Calculated properties

Q: What does r2SCAN give for Ta2O5 (0 0 1) [P42/mmc] (on: cation) (remark: with the H2O split)?
A: The H2O adsorption energy at a metal or metalloid cation site is -1.02 eV and the H2O adsorption energy minus NH3 adsorption energy on a metal/metalloid cation is 0.16 eV.

Q: What does r2SCAN+rVV10 give for Y2S3 [Fddd]?
A: The calculated density is 3.54 g/cm^3, the energy relative to the most stable decomposition products is 26 meV/atom and the cohesive energy E_c is 5.98 eV per atom.
As measured, Y2S3 (P21/m) has a cohesive energy of 5.91 eV per atom (heats of formation). As measured, Y2S3 (monoclinic, P21/m) has a density of 3.87 g/cm³ (theoretical density).

Task: estimate the r2SCAN result for Hf26N35 [C2/m].
Answer: mean atomic volume 13.0 Å³ per atom

Task: estimate the r2SCAN result for Li4BaZn [Cmmm] (remark: the magnetic order is undecided).
Answer: highest magnetic moment on any atom 0.06 Bohr magnetons, magnetization 0.02 T and absolute spin polarisation at the Fermi level 4 %

Task: estimate the r2SCAN result for SrB2C2 [I4/mcm].
Answer: magnetization M 0.00 μB per atom

Q: What does r2SCAN give for ordered Hf0.5Zr0.5N [P63/mmc]?
A: The E_f is -1.91 eV per atom.

Task: estimate the HSE06 result for Li7VAs4 [C2/c].
Answer: calculated direct band gap 1.83 eV

Q: What does r2SCAN+rVV10 give for Ba3BeO4 (0001) [R-3c] (remark: about 1.1 eV less on a face of like energy)?
A: The semi-local DFT ionization potential (IP) is 3.56 eV and the electron affinity (semilocal DFT) is 0.32 eV.

Task: estimate the HSE06 result for Ba4Bi2O [I4mm].
Answer: calculated bandgap energy 1.11 eV

Q: What does r2SCAN give for Lu3ScO6 [R-3]?
A: The mean atomic volume is 13.4 Å³ per atom.

Task: estimate the r2SCAN result for ZrNi4P2 [P42/mnm].
Answer: calculated density 7.64 g/cm^3, energy relative to the most stable decomposition products -20 meV/atom, cohesive energy E_c 5.29 eV per atom and density of states at the Fermi energy 0.82 per eV per atom

Task: estimate the DD-RSH-CAM with spin-orbit coupling result for Cu4Al4TeS7 [Pm].
Answer: calculated bandgap energy 1.80 eV

Q: What does r2SCAN+rVV10 give for Sm3AlO6 [R-3]?
A: The shear modulus G is 58 GPa and the Young's modulus (Y) is 154 GPa.

Q: What does r2SCAN give for GaSn3I5Cl4 [P-3]?
A: The calculated density is 3.93 g/cm^3, the energy relative to the most stable decomposition products is 43 meV/atom and the cohesive energy E_c is 2.67 eV per atom.

Q: What does r2SCAN give for Rh?
A: The shear modulus G is 162 GPa and the Young's modulus (Y) is 409 GPa.
As measured, Rh (Fm-3m) has a shear modulus of 153 GPa and a Young's modulus of 380 GPa (fcc, 298 K, annealed).

Task: estimate the r2SCAN result for YScGa [I4/mmm] (elements: metals).
Answer: lowest antisite pair formation energy 0.75 eV

Task: estimate the HSE06+D3 result for Pb2Sb3O9F [R-3].
Answer: E_f -1.49 eV per atom

Task: estimate the r2SCAN result for Hf3ZnC2Bi [C2/m].
Answer: magnetization M 0.00 μB per atom

Q: What does r2SCAN give for Th2Tc3CoSi4 [Ccce]?
A: The mean atomic volume is 17.2 Å³ per atom.

Q: What does r2SCAN give for NaCaZrTaO6 [P21]?
A: The shear modulus G is 92 GPa and the Young's modulus (Y) is 229 GPa.

Q: What does r2SCAN give for ScZr2Ni2 [R-3]?
A: The magnetization M is 0.00 μB per atom.

Task: estimate the r2SCAN result for Ba4Ca8H21F3 [P321].
Answer: calculated density 3.03 g/cm^3, energy relative to the most stable decomposition products 56 meV/atom and cohesive energy E_c 3.18 eV per atom

Q: What does r2SCAN give for TiVB2C [R3m]?
A: The bulk modulus K is 280 GPa.

Q: What does r2SCAN give for LiSiB (10-10) [P63mc]?
A: The work function Φ is 2.34 eV.